Computed values

pristine (0001) face of the α polymorph of Al$_2$O$_3$, ordered monolayer of the carboxylic acid C13H23F3O2 (R-COOH → RCOO* + H*, R = 12,12,12-trifluorododecyl, H* on a surface anion), 3.41 molecules per nm², 2 per cell; rev-vdW-DF2; number of gauche dihedrals in the tail chains: 0 per cell; number of adsorbate–surface bonds averaged over the molecules: 1.5 per molecule; average O–Al bond length (molecule–surface): 1.85 Å
bare Mo(110), ordered monolayer of the thiol C11H22S (R-SH → RS* + ½ H2, R = undec-10-enyl), 4.09 molecules per nm², 2 per cell; rev-vdW-DF2; number of gauche dihedrals in the tail chains: 0 per cell; number of adsorbate–surface bonds averaged over the molecules: 3.5 per molecule; average S–Mo bond length (molecule–surface): 2.52 Å
bare anatase TiO2(101), ordered monolayer of the amine C12H27N (R-NH2 → RNH2*, R = dodecyl), 2.58 molecules per nm², 1 per cell; rev-vdW-DF2; number of gauche dihedrals in the tail chains: 0 per cell; number of adsorbate–surface bonds averaged over the molecules: 1 per molecule; distance from the adsorbed molecule's N to the surface Ti it is bonded to: 2.29 Å
bare Ru(0001) substrate, ordered monolayer of the amine C12H27N (R-NH2 → RNH2*, R = dodecyl), 3.97 molecules per nm², 1 per cell; rev-vdW-DF2; number of gauche dihedrals in the tail chains: 0 per cell; number of adsorbate–surface bonds averaged over the molecules: 1 per molecule; distance from the adsorbed molecule's N to the surface Ru it is bonded to: 2.23 Å
(001) face of bare monoclinic WO$_3$, ordered monolayer of the thiol C6H5F9S (R-SH → RS* + H*, R = 1H,1H,2H,2H-perfluorohexyl, H* on a surface anion), 1.84 molecules per nm², 1 per cell; rev-vdW-DF2 (remark: protons moved, so the layer isn't quite the equation's product); number of gauche dihedrals in the tail chains: 0 per cell; number of adsorbate–surface bonds averaged over the molecules: 1 per molecule; distance from the adsorbed molecule's S to the surface W it is bonded to: 2.84 Å
bare Cu(111) substrate, ordered monolayer of the carboxylic acid C19H38O2 (R-COOH → RCOO* + ½ H2, R = octadecyl), 5.21 molecules per nm², 2 per cell; rev-vdW-DF2; number of gauche dihedrals in the tail chains: 0 per cell; number of adsorbate–surface bonds averaged over the molecules: 2 per molecule; average O–Cu bond length (molecule–surface): 2.01 Å
bare W(110), ordered monolayer of the carboxylic acid C19H38O2 (R-COOH → RCOO* + ½ H2, R = octadecyl), 4.72 molecules per nm², 1 per cell; rev-vdW-DF2; number of gauche dihedrals in the tail chains: 0 per cell; number of adsorbate–surface bonds averaged over the molecules: 2 per molecule; average O–W bond length (molecule–surface): 2.10 Å
bare TiN(100), ordered monolayer of the carboxylic acid C13H26O2 (R-COOH → RCOO* + ½ H2, R = dodecyl), 3.2 molecules per nm², 2 per cell; rev-vdW-DF2; number of gauche dihedrals in the tail chains: 0 per cell; number of adsorbate–surface bonds averaged over the molecules: 2 per molecule; average O–Ti bond length (molecule–surface): 2.09 Å
bare Au(111) substrate, ordered monolayer of the thiol C4H10S (R-SH → RS* + ½ H2, R = butyl), 4.58 molecules per nm², 1 per cell; rev-vdW-DF2 (remark: without the metal adatoms that real thiolates bind; without the herringbone reconstruction); number of gauche dihedrals in the tail chains: 0 per cell; number of adsorbate–surface bonds averaged over the molecules: 2 per molecule; average S–Au bond length (molecule–surface): 2.48 Å
(001) face of bare monoclinic HfO$_2$, ordered monolayer of the carboxylic acid C12H24O2 (R-COOH → RCOO* + H*, R = undecyl, H* on a surface anion), 3.79 molecules per nm², 1 per cell; rev-vdW-DF2 (remark: includes a rearrangement of the surface); number of gauche dihedrals in the tail chains: 0 per cell; number of adsorbate–surface bonds averaged over the molecules: 3 per molecule; average O–Hf bond length (molecule–surface): 2.34 Å
OH-terminated α-cristobalite SiO$_2$(101) (single silanols, 4.9 nm⁻²), ordered monolayer of the silanetriol C10H7F17O3Si (O-H* + R-Si(OH)3 → O-Si(OH)2R* + H2O, R = 1H,1H,2H,2H-perfluorodecyl), 2.45 molecules per nm², 1 per cell; rev-vdW-DF2 (remark: the silanes aren't cross-linked); number of gauche dihedrals in the tail chains: 0 per cell; number of adsorbate–surface bonds averaged over the molecules: 1 per molecule; distance from the adsorbed molecule's Si to the surface O it is bonded to: 1.66 Å
bare Ag(111) substrate, ordered monolayer of the carboxylic acid C5H10O2 (R-COOH → RCOO* + ½ H2, R = butyl), 4.63 molecules per nm², 1 per cell; rev-vdW-DF2; number of gauche dihedrals in the tail chains: 0 per cell; number of adsorbate–surface bonds averaged over the molecules: 3 per molecule; average O–Ag bond length (molecule–surface): 2.35 Å